* Ce replacing a host Hf atom at the head-to-tail 90° domain wall lying in the (011) plane of orthorhombic HfO2 (Pca2_1, No. 29), (a,c,b) twin with b and c interchanged, q = 0, defect site (0, 0, 0) in the nonpolar reference cell, 1 defect per 74 Å² of DW, DW migration with each O staying inside its cation tetrahedron: PBEsol on r2SCAN+rVV10 geometries (remark: not checked against measurements) Eb of the pristine domain wall (same wall area) 0.079 eV